Simulation summary

## Ba2TiO3(TeO3) in R3, (11-20) surface
r²SCAN results
surface energy: 0.53 J/m2

## orthorhombic CaCoB$_2$ (101) surface in Pnma
r²SCAN results
surface energy: 1.23 J/m2

## tetragonal Zr$_2$Co$_5$AlB$_2$ (111) surface in P4/mbm
r²SCAN results
surface energy: 2.59 J/m2

## (103)-oriented HgBeTe2 surface in I-42d
r2SCAN+rVV10 results
surface energy: 0.51 J/m2

## xenotime-type lutetium orthoarsenate (100) surface
r²SCAN results
surface energy: 0.74 J/m2

## tetragonal TiCoGa$_4$Al (100) surface in P4/mmm, ISPIN = 1
r2SCAN+rVV10 results
surface energy: 1.48 J/m2

## tetragonal CaYSbTe (110) surface in P4/mmm
r2SCAN+rVV10 results
surface energy: 0.60 J/m2

## tetragonal WCoNi$_2$ (112) surface in I4/mmm
r²SCAN results
surface energy: 2.57 J/m2

## Mg2SI2 in P-3c1, (01-12) surface
r2SCAN+rVV10 results
remark: perhaps lowered by a distortion
surface energy: 0.23 J/m2

## tetragonal PdPtS$_2$ (120) surface in P4$_2$/m
r2SCAN+rVV10 results
remark: may be polar
surface energy: 1.25 J/m2

## monoclinic K$_3$Cu$_3$Mo$_2$S$_7$ (100) surface in P2$_1$
r²SCAN results
surface energy: 0.05 J/m2

## tetragonal RuBe$_8$Ge$_7$P$_{16}$ (100) surface in P-4
r²SCAN results
surface energy: 1.13 J/m2

## hexagonal CuRhO$_2$ (10-10) surface in P6$_3$/mmc
r2SCAN+U results
surface energy: 1.25 J/m2

## tetragonal Mg$_3$B$_2$N$_4$ (110) surface in P4$_2$/nnm
r²SCAN results
remark: may be polar
surface energy: 0.97 J/m2

## orthorhombic CsRbCd$_2$BrCl$_5$ (210) surface in Pmc2$_1$
r2SCAN+rVV10 results
surface energy: 0.34 J/m2

## hexagonal Hf$_5$GaGe$_3$ (10-11) surface in P6$_3$/mcm
r²SCAN results
surface energy: 1.83 J/m2

## monoclinic Ag$_2$HgGeSeS$_3$ (001) surface in Cm
r²SCAN results
surface energy: 0.28 J/m2

## BiCu2SbS4 in P3m1, (11-20) surface
r2SCAN+D4 results
surface energy: 0.42 J/m2

## GeSiB5 in C2, (021) surface
PBEsol results
remark: may be polar
surface energy: 2.48 J/m2

## trigonal PbInGe$_4$N$_7$ (11-20) surface in P31c
r²SCAN results
surface energy: 1.46 J/m2

## rhombohedral ScSiSe$_3$ (0001) surface in R-3
r2SCAN+rVV10 results
surface energy: 0.14 J/m2

## tetragonal Sm$_2$BeGa$_2$O$_7$ (201) surface in P-42$_1$m
r²SCAN results
surface energy: 1.37 J/m2

## monoclinic Tb$_2$FeSi$_2$ (20-1) surface in C2/m
r²SCAN results
surface energy: 1.01 J/m2

## Cd2ZnBeTe4 in I-4, (102) surface
r²SCAN results
surface energy: 0.30 J/m2

## triclinic PbVO$_3$(OH) in P-1, (01-1) surface plane
r2SCAN+rVV10 results
surface energy: 0.43 J/m2

## Cu3PaTe4 in P-43m, (310) surface
r2SCAN+rVV10 results
surface energy: 0.43 J/m2

## monoclinic RaCu$_2$ThS$_4$ (11-1) surface in P2$_1$
r²SCAN results
remark: perhaps lowered by a distortion
surface energy: 0.47 J/m2

## MnSn3O8 in Pmmm, (120) surface
r2SCAN+rVV10 results
surface energy: 1.59 J/m2

## orthorhombic CsZr$_{14}$S$_{12}$ (001) surface in Cmmm
r²SCAN results
surface energy: 0.25 J/m2

## Nb2Ru3Ge2 in R3m, (01-15) surface
r²SCAN results
remark: may be polar
surface energy: 2.27 J/m2

## Ti13Ir8Sn3O3 in R-3m, (10-17) surface
r²SCAN results
surface energy: 1.82 J/m2

## monoclinic tungsten(V) oxide (W$_2$O$_5$) in C2/c, (110) surface plane
r²SCAN results
remark: perhaps lowered by a distortion
surface energy: 0.84 J/m2